Calculated properties

[r2SCAN+rVV10//rev-vdW-DF2] the reaction IrCp(CO)2(g) → Ir(s) + 5/2 C2H2(g) + 2 CO(g) (remark: this method missed its lab check, putting depositions too far uphill): reaction energy from total electronic energies = 6.79 eV, thermodynamic driving force as ΔG of reaction at 200 °C, each gas at 1 bar = 3.85 eV, thermodynamic driving force as ΔG of reaction at 300 °C, each gas at 1 bar = 3.30 eV, thermodynamic driving force as ΔG of reaction at 400 °C, each gas at 1 bar = 2.75 eV
[rev-vdW-DF2] the reaction 1/8 [Al(N(CH3)2)3]2(g) + Cu(P(CH3)3)Cp(g) + 1/4 H2(g) → Cu(s) + 1/4 Al(N(CH3)2)2Cp(g) + 3/4 CpH(g) + P(CH3)3(g) + 1/4 CH3NCH2(g) (remark: this method missed its lab check, putting depositions too far uphill): reaction energy from total electronic energies = 0.22 eV, thermodynamic driving force as ΔG of reaction at 200 °C, each gas at 1 bar = -0.45 eV, thermodynamic driving force as ΔG of reaction at 300 °C, each gas at 1 bar = -0.58 eV, thermodynamic driving force as ΔG of reaction at 400 °C, each gas at 1 bar = -0.70 eV
[r2SCAN+rVV10//rev-vdW-DF2] formation of TiSi2(s) + 3 TiI4(g) + 4 SiF4(g) + 6 H2(g) from 4 TiF4(g) + 6 SiH2I2(g) (remark: this method missed its lab check, putting depositions too far uphill): reaction energy from total electronic energies = -6.28 eV, thermodynamic driving force as ΔG of reaction at 200 °C, each gas at 1 bar = -6.92 eV, thermodynamic driving force as ΔG of reaction at 300 °C, each gas at 1 bar = -7.04 eV, thermodynamic driving force as ΔG of reaction at 400 °C, each gas at 1 bar = -7.18 eV
[optB88-vdW//rev-vdW-DF2] reaction 5/2 Zr(CH3O)(MeCp)2(CH3)(g) + Si2Cl6(g) → ZrSi2(s) + 3/2 ZrCl4(g) + 5 cyclo[C(CH2)CHCHCHCH](g) + 5/4 C2H2(g) + 5/2 CO(g) + 35/4 H2(g) (remark: this method missed its lab check, putting depositions too far uphill): reaction energy from total electronic energies = 17.76 eV, thermodynamic driving force as ΔG of reaction at 200 °C, each gas at 1 bar = 5.18 eV, thermodynamic driving force as ΔG of reaction at 300 °C, each gas at 1 bar = 3.05 eV, thermodynamic driving force as ΔG of reaction at 400 °C, each gas at 1 bar = 0.90 eV
[RPBE//rev-vdW-DF2] reaction MoF6(g) + 3/2 SiHCl3(g) + 3/2 H2(g) → Mo(s) + 3/2 SiF4(g) + 9/2 HCl(g) (remark: this method missed its lab check, putting depositions too far uphill): reaction energy from total electronic energies = -2.60 eV, thermodynamic driving force as ΔG of reaction at 200 °C, each gas at 1 bar = -3.89 eV, thermodynamic driving force as ΔG of reaction at 300 °C, each gas at 1 bar = -4.15 eV, thermodynamic driving force as ΔG of reaction at 400 °C, each gas at 1 bar = -4.42 eV
[optB88-vdW//rev-vdW-DF2] reaction 2 Ni(EtCp)2(g) + 3 [Al(CH3)2Cl]2(g) + 5/2 H2(g) → Ni2Al3(s) + 3 Al(CH3)Cl2(g) + 4 cyclo[C(CHCH3)CHCHCHCH](g) + 9 CH4(g) (remark: this method missed its lab check, putting depositions too far uphill): reaction energy from total electronic energies = -1.40 eV, thermodynamic driving force as ΔG of reaction at 200 °C, each gas at 1 bar = -6.84 eV, thermodynamic driving force as ΔG of reaction at 300 °C, each gas at 1 bar = -7.95 eV, thermodynamic driving force as ΔG of reaction at 400 °C, each gas at 1 bar = -9.03 eV
[rev-vdW-DF2] the reaction Pt(MeCp)(CH3)3(g) + 9 NH3(g) → Pt(s) + 9 HCN(g) + 17 H2(g) (remark: this method missed its lab check, putting depositions too far uphill): reaction energy from total electronic energies = 19.11 eV, thermodynamic driving force as ΔG of reaction at 200 °C, each gas at 1 bar = 5.48 eV, thermodynamic driving force as ΔG of reaction at 300 °C, each gas at 1 bar = 3.43 eV, thermodynamic driving force as ΔG of reaction at 400 °C, each gas at 1 bar = 1.34 eV
[RPBE//rev-vdW-DF2] reaction 2 Al(CH3)3(g) + WO2Cl2(g) → W(s) + 2 AlCl(g) + 2 CO(g) + 3 H2(g) + 4 CH3(g) (remark: this method missed its lab check, putting depositions too far uphill): reaction energy from total electronic energies = 12.38 eV, thermodynamic driving force as ΔG of reaction at 200 °C, each gas at 1 bar = 6.45 eV, thermodynamic driving force as ΔG of reaction at 300 °C, each gas at 1 bar = 5.42 eV, thermodynamic driving force as ΔG of reaction at 400 °C, each gas at 1 bar = 4.40 eV
[RPBE//rev-vdW-DF2] the reaction 5 TiCpCl3(g) + 7 SiH3N(CH3)2(g) → Ti5Si3(s) + 4 cyclo[CH(SiH3)CHCHCHCH](g) + CpH(g) + 7 CH3NCH2(g) + 15 HCl(g) (remark: this method missed its lab check, putting depositions too far uphill): reaction energy from total electronic energies = 24.99 eV, thermodynamic driving force as ΔG of reaction at 200 °C, each gas at 1 bar = 13.68 eV, thermodynamic driving force as ΔG of reaction at 300 °C, each gas at 1 bar = 11.64 eV, thermodynamic driving force as ΔG of reaction at 400 °C, each gas at 1 bar = 9.59 eV
[RPBE//rev-vdW-DF2] reaction Co(EtCp)2(g) + 14 HCOOH(g) → Co(s) + 28 CO(g) + 23 H2(g) (remark: this method missed its lab check, putting depositions too far uphill): reaction energy from total electronic energies = 29.65 eV, thermodynamic driving force as ΔG of reaction at 200 °C, each gas at 1 bar = -0.13 eV, thermodynamic driving force as ΔG of reaction at 300 °C, each gas at 1 bar = -5.09 eV, thermodynamic driving force as ΔG of reaction at 400 °C, each gas at 1 bar = -10.08 eV
[RPBE//rev-vdW-DF2] reaction 19/16 Mo5Si3(s) + MoF5(g) → 37/16 Mo3Si(s) + 5/4 SiF4(g) (remark: this method missed its lab check, putting depositions too far uphill): reaction energy from total electronic energies = -4.34 eV, thermodynamic driving force as ΔG of reaction at 200 °C, each gas at 1 bar = -4.19 eV, thermodynamic driving force as ΔG of reaction at 300 °C, each gas at 1 bar = -4.16 eV, thermodynamic driving force as ΔG of reaction at 400 °C, each gas at 1 bar = -4.13 eV
[rev-vdW-DF2] reaction Ni(CH2CHCH2)2(g) + 2 SiH3N(CH3)2(g) → NiSi2(s) + CH3CHCH2(g) + 2 HN(CH3)2(g) + CH2CCH2(g) + 2 H2(g) (remark: this method missed its lab check, putting depositions too far uphill): reaction energy from total electronic energies = -0.67 eV, thermodynamic driving force as ΔG of reaction at 200 °C, each gas at 1 bar = -2.53 eV, thermodynamic driving force as ΔG of reaction at 300 °C, each gas at 1 bar = -2.92 eV, thermodynamic driving force as ΔG of reaction at 400 °C, each gas at 1 bar = -3.30 eV